Calculations on LaY2Lu3N6 (space group C2/m) with hybrid DFT (HSE06) (remark: doubtful: it includes the strain energy of another functional's geometry) yield an energy of mixing from LaY5N6 and LaLu5N6 in the C2/m structure of 3.656 meV/atom.
Calculations on LaYLu4N6 (space group C2, no. 5) with DFT (PBEsol) (remark: doubtful: the cell and its end members may not have kept one structure) yield an energy of mixing from LaY5N6 and LaLu5N6 in the C2/m structure of 5.139 meV/atom.
Calculations on LaY3Lu2N6 (space group C2, no. 5) with DFT (PBEsol) (remark: doubtful: the cell and its end members may not have kept one structure) yield an energy of mixing from LaY5N6 and LaLu5N6 in the C2/m structure of 6.091 meV/atom.